{"compound": "a shorted capacitor of tetragonal (P4mm) PbZr0.5Ti0.5O3 (001) between SrO-ended SrNbO3(001) electrodes", "system": "17 cation planes thick, ending in (Zr,Ti)O2, ordered alloy, cubic perovskite SrNbO3 strained to fit the film, abrupt single-domain model", "method": "LDA on r2SCAN+rVV10 geometries", "remark": "not checked against measurements; sensitive to the k-mesh; carriers spilled into the film in r2SCAN+rVV10, so barriers and fields reflect a pinned band edge, not the interface", "internal electric field along the film normal (positive along the polarization) [MV/cm]": -2.3}
{"compound": "short-circuited W(110)/HfO2(001)/W(110) capacitor with a monoclinic (P21/c) film", "system": "8 cation planes thick, clamped to the polar phase's lattice, twofold axis a along the polar phase's long axis, bcc W strained to fit the film, abrupt single-domain model", "method": "PBEsol on r2SCAN+rVV10 geometries", "remark": "not checked against measurements", "magnitude of the out-of-plane electric field in the film [MV/cm]": 0.1}
{"compound": "(001)-oriented polar orthorhombic HfO2 (space group Pca2_1) between short-circuited tantalum-terminated TaN(111) electrodes", "system": "abrupt monodomain MFM stack, ferroelectric of 8 cation layers, rs-TaN strained to its lattice, P with respect to cubic fluorite", "method": "RPBE on r2SCAN+rVV10 geometries", "remark": "not checked against measurements; an electrode reconstructed", "internal electric field along the film normal (positive along the polarization) [MV/cm]": 3.6}
{"compound": "a shorted capacitor of wurtzite AlN (0001) between TiN(110) electrodes", "system": "8 cation planes thick, rock-salt TiN strained to fit the film, abrupt single-domain model", "method": "PBEsol on r2SCAN+rVV10 geometries", "remark": "not checked against measurements; the electrode is strained by up to 6.0%", "internal electric field along the film normal (positive along the polarization) [MV/cm]": -7.9}
{"compound": "(001)-oriented polar orthorhombic HfO2 (space group Pca2_1) between short-circuited (110)-oriented tantalum electrodes", "system": "8-cation-plane slab, tantalum in the bcc structure strained in plane to fit the ferroelectric, abrupt interfaces, no domain walls, polarization taken relative to the cubic CaF2-type phase", "method": "PBEsol on r2SCAN+rVV10 geometries", "remark": "not checked against measurements", "internal electric field along the film normal (positive along the polarization) [MV/cm]": 2.6}
{"compound": "a shorted capacitor of tetragonal (P4mm) BaTiO3 (001) between Ir-ended IrAl(001) electrodes", "system": "16 cation planes thick, ending in TiO2 below and BaO above, CsCl-type IrAl strained to fit the film, abrupt single-domain model, polarized toward the top interface", "method": "RPBE on r2SCAN+rVV10 geometries", "remark": "not checked against measurements; the electrode is strained by up to 6.2%; a band edge may be pinned at the Fermi level", "internal electric field along the film normal (positive along the polarization) [MV/cm]": 1.2}
{"compound": "BaTiO3(001) thin-film capacitor (polar tetragonal P4mm phase) with VN(001) electrodes at zero bias (short circuit)", "system": "17 cation planes thick, ending in TiO2, rock-salt VN strained to fit the film, abrupt single-domain model", "method": "RPBE on r2SCAN+rVV10 geometries", "remark": "not checked against measurements; carriers spilled into the film in r2SCAN+rVV10, so barriers and fields reflect a pinned band edge, not the interface", "internal electric field along the film normal (positive along the polarization) [MV/cm]": -0.3}
{"compound": "capacitor at V = 0 (film: wurtzite AlN (0001), both electrodes: NiAl (001) with Ni termination)", "system": "8-cation-plane slab, NiAl in the CsCl structure epitaxially strained to the slab, atomically abrupt contacts, no domain walls", "method": "LDA on r2SCAN+rVV10 geometries", "remark": "not checked against measurements; the electrode is strained by up to 6.0%", "internal electric field along the film normal (positive along the polarization) [MV/cm]": -3.4}